DFT results

intermetallic Yb2Au in Pnma
functional: r²SCAN
luminous transmittance T_lum for a 10 nm thin film: 28 %
bandwidth of hyperbolic dispersion: 0.00 eV
average interband ε₂ between 800 and 2500 nm: 38

HfCo5P2 in Immm
functional: r²SCAN
Co–P nearest-neighbor distance: 2.12 angstrom
Hf–P nearest-neighbor distance: 2.75 angstrom

molybdenum cobalt phosphide (MoCoP) in Pnma
functional: r²SCAN
stiffness matrix element C44: 138 GPa
stiffness matrix element C55: 138 GPa
stiffness matrix element C66: 164 GPa

C12H18N2O2 in C2/c
functional: r2SCAN+rVV10
electron effective mass at 3° from the a axis: 8.1 m₀
electron effective mass along b: 11 m₀
conduction-band effective mass at 3° from the normal to the (001) plane: 23 m₀

intermetallic Zr6Fe2Pd in Immm
functional: r²SCAN
(ρλ)_max (worst transport axis): 29.1 ×10⁻¹⁶ Ω m²
transport spin polarization P_t: 10 %

Ca2SnGe2 in P4/mbm
functional: r²SCAN
L*: 79
a*: -5
CIELAB b*: 4
chroma (C*_ab): 6

Sc5RhAg4 in P4/mmm
functional: r²SCAN
stiffness matrix element C11: 123 GPa
stiffness matrix element C12: 89.9 GPa
stiffness matrix element C13: 82.7 GPa
stiffness matrix element C33: 126 GPa
stiffness matrix element C44: 45.5 GPa
stiffness matrix element C66: 42.0 GPa

C12H10N4O2 in P2_1/c
functional: r2SCAN+rVV10
H–N nearest-neighbor distance: 1.03 angstrom
C–H nearest-neighbor distance: 1.08 angstrom
C–O nearest-neighbor distance: 1.23 angstrom
C–N nearest-neighbor distance: 1.33 angstrom

intermetallic Zr5Ir6Zn in Immm
functional: r²SCAN
density of states at the Fermi energy including spin-orbit interaction: 0.57 per eV per atom
atomization energy per atom with SOC: 6.46 eV atom⁻¹

Nb6FeAl2 in P-62m
functional: r²SCAN
net magnetic moment μ: 0.05 Bohr magnetons per atom

discandium trisulfide in R-3
functional: r2SCAN + spin-orbit coupling
r2SCAN-calculated gap including spin-orbit effects: 1.75 eV
expt.: Sc2S3 (Fddd): band gap 2.8 eV

ordered Cs1.5Rb0.5KBi in P3m1
functional: r2SCAN+rVV10 shifted to the HSE06 gap
static refractive index n(0): 2.73
high-frequency dielectric constant: 7.46
refractive index at 589 nm: 1.76
static electronic birefringence: 0.105
birefringence at 589 nm: 0.902
optical absorption edge at 1 μm⁻¹ (direct transitions only): 0.82 eV

ordered MgSe0.2S0.8 in I4/mmm
functional: HSE
calculated bandgap: 3.51 eV

nickel rhodium tin boride (Ni2Rh4Sn2B) in I4/mmm
functional: r²SCAN
density of states at the Fermi energy including spin-orbit interaction: 0.55 per eV per atom

barium tin iodide (BaSn2I6) in R-3m
functional: r2SCAN+rVV10
average electron effective mass: 0.44 m₀

CaYIr in C2/m
functional: r²SCAN
imaginary part of the interband dielectric function at 0.5 eV: 29
imaginary part of the interband dielectric function at 0.75 eV: 28
imaginary part of the interband dielectric function at 1 eV: 22
imaginary part of the interband dielectric function at 1.25 eV: 20
imaginary part of the interband dielectric function at 1.5 eV: 19
imaginary part of the interband dielectric function at 2 eV: 16